Cs<sub>3</sub>RhF<sub>6</sub> (R-3, #148), neutral Vac<sub>F</sub> defect, cell size N<sub>atoms</sub> = 30; PBEsol+DMFT; largest paramagnetic-state d-shell local moment at long times 0.925 μ_B; maximum equal-time d-shell moment 1.098 μ_B
CoNiCuAl (F-43m), Ga substituting for Al, 1 in 8; PBEsol+DMFT; largest paramagnetic-state d-shell local moment at long times 0.335 μ_B; maximum equal-time d-shell moment 1.405 μ_B
HMnOCl (Cmc2<sub>1</sub>, #36), neutral Vac<sub>O</sub> defect, cell size N<sub>atoms</sub> = 32; PBEsol+DMFT; largest paramagnetic-state d-shell local moment at long times 4.874 μ_B; maximum equal-time d-shell moment 4.886 μ_B
TaFePt<sub>2</sub> (100) (I4/mmm, #139), 7.7 Å thick layer; PBEsol+DMFT; largest paramagnetic-state d-shell local moment at long times 2.670 μ_B; maximum equal-time d-shell moment 2.820 μ_B
Mg2SiO4 (Cmc21), Cu substituting for Si, 1 in 6; PBEsol+DMFT; largest paramagnetic-state d-shell local moment at long times 0.483 μ_B; maximum equal-time d-shell moment 1.009 μ_B
CuFeSb, (11-20) film, about 8 Å thick; PBEsol+DMFT; largest paramagnetic-state d-shell local moment at long times 2.681 μ_B; maximum equal-time d-shell moment 2.830 μ_B
Ca<sub>2</sub>RuNiGe<sub>2</sub> (P-4m2, #115), Fe<sub>Ru</sub> defect, 1 of 4 replaced; PBEsol+DMFT; largest paramagnetic-state d-shell local moment at long times 1.469 μ_B; maximum equal-time d-shell moment 2.141 μ_B
KCrS2 (P-3m1); PBEsol+DMFT; largest paramagnetic-state d-shell local moment at long times 3.142 μ_B; maximum equal-time d-shell moment 3.343 μ_B
ZrTi<sub>2</sub>TaN (P4/mmm, #123); PBEsol+DMFT; largest paramagnetic-state d-shell local moment at long times 0.085 μ_B; maximum equal-time d-shell moment 1.548 μ_B; quasi-particle mass in units of the bare band mass 1.093
monoclinic NiCo2Se4 (C2/m), (001) surface, 10.5 Å film; PBEsol+DMFT; largest paramagnetic-state d-shell local moment at long times 0.539 μ_B; maximum equal-time d-shell moment 1.536 μ_B; quasi-particle mass in units of the bare band mass 1.514
Mg<sub>6</sub>NiO<sub>8</sub> (Fm-3m, #225), neutral Vac<sub>O</sub> defect (6-fold site), cell size N<sub>atoms</sub> = 60; PBEsol+DMFT; largest paramagnetic-state d-shell local moment at long times 0.431 μ_B; maximum equal-time d-shell moment 1.242 μ_B
ScCo<sub>2</sub>Sn (P4/mmm, #123); PBEsol+DMFT; largest paramagnetic-state d-shell local moment at long times 0.327 μ_B; maximum equal-time d-shell moment 1.407 μ_B
Sc<sub>4</sub>HfTiO<sub>10</sub> (Cm, #8); PBEsol+DMFT; largest paramagnetic-state d-shell local moment at long times 0.002 μ_B; maximum equal-time d-shell moment 1.163 μ_B
Pt<sub>4</sub>CoNi<sub>3</sub>Ga<sub>4</sub> (P-1, #2); PBEsol+DMFT; largest paramagnetic-state d-shell local moment at long times 1.132 μ_B; maximum equal-time d-shell moment 1.670 μ_B; quasi-particle mass in units of the bare band mass 2.237
α-TeO2 (P41212), Pd substituting for Te, 1 in 8; PBEsol+DMFT; largest paramagnetic-state d-shell local moment at long times 0.039 μ_B; maximum equal-time d-shell moment 1.112 μ_B
triiron silicide (P4/mmm, #123), neutral Vac<sub>Si</sub> defect, cell size N<sub>atoms</sub> = 32; PBEsol+DMFT; largest paramagnetic-state d-shell local moment at long times 2.147 μ_B; maximum equal-time d-shell moment 2.479 μ_B
TiCrAlC (P-6m2, #187), neutral Vac<sub>Al</sub> defect (next to 6 Al and 6 Cr), cell size N<sub>atoms</sub> = 32; PBEsol+DMFT; largest paramagnetic-state d-shell local moment at long times 0.491 μ_B; maximum equal-time d-shell moment 2.031 μ_B
Y2Ni2Ga (Immm); PBEsol+DMFT; largest paramagnetic-state d-shell local moment at long times 0.051 μ_B; maximum equal-time d-shell moment 1.010 μ_B; quasi-particle mass in units of the bare band mass 1.159
CoPt<sub>5</sub> (Amm2, #38); PBEsol+DMFT; largest paramagnetic-state d-shell local moment at long times 1.860 μ_B; maximum equal-time d-shell moment 2.013 μ_B
rock-salt ZrN (Fm-3m), Cr substituting for Zr, 6.25% Cr; PBEsol+DMFT; largest paramagnetic-state d-shell local moment at long times 2.586 μ_B; maximum equal-time d-shell moment 2.849 μ_B
half-Heusler ZrNiGe (F-43m); PBEsol+DMFT; largest paramagnetic-state d-shell local moment at long times 0.020 μ_B; maximum equal-time d-shell moment 1.015 μ_B
Fe<sub>4</sub>IrAl<sub>5</sub> (P4/mmm, #123); PBEsol+DMFT; largest paramagnetic-state d-shell local moment at long times 0.616 μ_B; maximum equal-time d-shell moment 1.733 μ_B; quasi-particle mass in units of the bare band mass 1.673
CrPd5P (P4/mmm), Se substituting for P, 1 in 4; PBEsol+DMFT; largest paramagnetic-state d-shell local moment at long times 4.263 μ_B; maximum equal-time d-shell moment 4.364 μ_B
Mn<sub>2</sub>Fe<sub>2</sub>Co (I4/mmm, #139); PBEsol+DMFT; largest paramagnetic-state d-shell local moment at long times 1.917 μ_B; maximum equal-time d-shell moment 2.396 μ_B
CoAu<sub>2</sub>CuSn<sub>4</sub> (P2/m, #10); PBEsol+DMFT; largest paramagnetic-state d-shell local moment at long times 0.241 μ_B; maximum equal-time d-shell moment 1.380 μ_B
Fe<sub>5</sub>Rh (C2/m, #12); PBEsol+DMFT; largest paramagnetic-state d-shell local moment at long times 2.270 μ_B; maximum equal-time d-shell moment 2.615 μ_B
VCo<sub>3</sub>Ni<sub>3</sub> (0001) (P6<sub>3</sub>/m, #176), 10.0 Å thick layer; PBEsol+DMFT; largest paramagnetic-state d-shell local moment at long times 0.886 μ_B; maximum equal-time d-shell moment 2.191 μ_B; quasi-particle mass in units of the bare band mass 2.227
Mg<sub>7</sub>PdC<sub>4</sub> (Immm, #71), pair in the close arrangement; PBEsol+DMFT; largest paramagnetic-state d-shell local moment at long times 0.030 μ_B; maximum equal-time d-shell moment 0.633 μ_B
Zr<sub>2</sub>Ti<sub>2</sub>CrN<sub>5</sub> (R3m, #160), neutral Vac<sub>Zr</sub> defect (site 2 of 2), cell size N<sub>atoms</sub> = 40; PBEsol+DMFT; largest paramagnetic-state d-shell local moment at long times 2.604 μ_B; maximum equal-time d-shell moment 2.904 μ_B
WMo<sub>2</sub>CrC<sub>4</sub> (Imm2, #44); PBEsol+DMFT; largest paramagnetic-state d-shell local moment at long times 0.091 μ_B; maximum equal-time d-shell moment 1.860 μ_B; quasi-particle mass in units of the bare band mass 1.097
L12 ZrRh<sub>3</sub> (Pm-3m, #221), Na<sub>Zr</sub> defect, 1 of 8 replaced; PBEsol+DMFT; largest paramagnetic-state d-shell local moment at long times 0.098 μ_B; maximum equal-time d-shell moment 1.250 μ_B
FeNiSe<sub>4</sub> (C2/m, #12); PBEsol+DMFT; largest paramagnetic-state d-shell local moment at long times 1.203 μ_B; maximum equal-time d-shell moment 1.978 μ_B